DFT results

When an Mo adatom at a close-packed step on Mo(110) with Co at alternate step-edge sites is calculated with PBEsol (remark: the added element's arrangement is assumed), the distance to the nearest Mo atom (at the step's foot) is 2.37 Å, the Bader charge (at the step's foot) is -0.08 e and the magnitude of its Hirshfeld spin moment (at the step's foot) is 0.02 μB. We ran r²SCAN+rVV10 on an isolated Ru adatom on W(110) with 25% Mo in the top layer (remark: the added element's arrangement is assumed) and found that its distance to the nearest Mo atom (at the easiest hop's saddle) is 2.33 Å, its height above the clean surface's outermost atom (at the easiest hop's saddle) is 1.81 Å, its Bader charge (at the easiest hop's saddle) is -0.54 e and its magnitude of its Hirshfeld spin moment (at the easiest hop's saddle) is 0.00 μB.